Simulation summary

a-InGaZnO4 (low density, 5.24 g/cc), H atom (of a hydroxyl; nearest O at 0.972 and 2.28 Å; its O has Zn at 2.01 Å (which has 4 O), In at 2.26 Å (6 O), In at 2.29 Å (3 O)) at interstitial H (charge -1; as a hydroxyl; nearest metals Zn at 2.4 Å, Ga at 2.6 Å, In at 2.6 Å, In at 2.7 Å and Ga at 2.9 Å) by HSE06 on r2SCAN geometries (remark: such values missed their lab check, which had only other elements; a learned potential made the glass; metals trap two of the electrons, and in HSE06 such forms are almost never as stable as charge +1) -> nuclear quadrupole coupling constant C_Q of ²H 0.282 MHz, η_Q 0.04